Calculated properties

The neutral barium self-interstitial in Ba2Sr3Ga5Sn [P-6m2] (33-atom supercell) was studied in r²SCAN (remark: doubtful), where its density of states within about 0.4 eV of the Fermi energy equals 0.288 states/eV per atom.
Neutral antisite tungsten on the molybdenum sublattice (site 2 of 2) in NbWMo2Se8 [Cm] (24-atom supercell) was studied in r2SCAN+rVV10, where its density of states within about 0.4 eV of the Fermi energy equals 0.308 states/eV per atom.
Within r²SCAN, BaRh2In [R-3m] is found to have a lattice constant a of 4.656 Å, a lattice parameter c of 16.59 Å, a ρ of 7.325 g/cm^3, an average distance from each atom to its closest neighbor of 2.758 Å and an average distance d_avg from Ba to the 2 nearest atoms of 2.950 Å.
The (100) surface of ScZrIn [I4mm] (4.9 Å film) was studied in r²SCAN, where its surface formation energy equals 1.58 J/m^2.
Ba2SrLu4O9 [R3] was studied in PBEsol, where its electron effective mass m* equals 0.41 mₑ.
Within BEEF-vdW, vanadium at the titanium position in TiNi4Cu3 [Fmmm] (on 1 of 4 sublattice sites) (remark: doubtful: it includes the strain energy of another functional's geometry) is found to have a substitution energy of 0.89 eV.
The (100) surface of Hf4AlP [I422] (slab thickness = 13.1 Å) was studied in MS1, where its work function Φ equals 3.12 eV.
V substituting for Cu in θ-Al2Cu [I4/mcm] (25% V) was studied in WC, where its density of states within about 0.4 eV of the Fermi energy equals 0.525 states/eV per atom.